First-principles data

Compound  Space group  Case  Functional  Remark  Result
amorphous Ga7Te78Se15  -  -  r2SCAN with HSE06's shift  -  calculated E_Tauc 0.765 eV
Mg3Pd2PtZn3  #189  -  r²SCAN  -  electric field gradient V_zz at Pt -8.22 ×10²¹ V/m²; asymmetry parameter of the electric field gradient at Pt 0.00
BaPtAuBi2  #11  -  r2SCAN+rVV10  -  electric field gradient V_zz at Au -3.06 ×10²¹ V/m²; asymmetry parameter of the electric field gradient at Au 0.58; absolute value of the nuclear quadrupole coupling constant of gold 40.5 MHz; maximum gold nuclear quadrupole resonance (NQR) frequency 21.3 MHz
SrNi2TeO6  R3  -  r2SCAN+U  -  root mean square atomic displacement (O, ∥ c, 298 K) 0.085 angstrom; 298 K rms displacement ⟨u_⊥c²⟩^(1/2) of oxygen atoms 0.079 angstrom
ordered Hg0.25Cd0.75Te  #215  La at the Hg position  r2SCAN+rVV10 with HSE06 band edges  further charges may be stable  trap level E_t − E_v (0/1+) 1.11 eV
CrPt12Sn3  #123  -  r2SCAN with spin–orbit coupling  -  m_orb(Cr) for M ∥ c 0.136 μ_B; orbital moment μ_L of Cr with magnetisation parallel to [110] 0.122 μ_B
ScIr2Ga3  #63  -  r²SCAN  -  absolute value of the nuclear quadrupole coupling constant of iridium 329 MHz; maximum iridium nuclear quadrupole resonance (NQR) frequency 173 MHz
Ba6AuP2I3  C2/m  -  r2SCAN+rVV10  -  total magnetic moment per atom 0.00 μ_B/atom
Ba2NH  #166  C at the N position, defect formation energy minimized over growth conditions  r2SCAN with HSE06 band edges  -  ΔE_f(q = 0) with the Fermi energy at the VBM 1.38 eV
MgMo2O7  #14  p-type carriers  HSE06 with spin–orbit coupling  The holes are so heavy that they may hop rather than move in bands, which the calculation assumes  max. power factor/τ (T = 300 K) 5.6 ×10¹⁰ W/(m K² s)
Y0.5La0.5LuO3/PbSn0.75Zr0.25O3 heterostructure grown on PbSn0.75Zr0.25O3(001)  -  -  a dielectric-dependent hybrid with spin–orbit coupling  the hole barrier from the first layer into the second missed its lab check  VBO (Y0.5La0.5LuO3 − PbSn0.75Zr0.25O3) -0.230 eV
MnV(PO4)2F2  #2  -  r2SCAN+U  -  rms vibrational amplitude of Mn in the a direction at 298 K 0.087 angstrom; u_rms(Mn) along b at 298 K 0.064 angstrom; root mean square atomic displacement (Mn, ∥ c, 298 K) 0.072 angstrom; rms vibrational amplitude of V in the a direction at 298 K 0.065 angstrom; u_rms(V) along b at 298 K 0.086 angstrom; root mean square atomic displacement (V, ∥ c, 298 K) 0.072 angstrom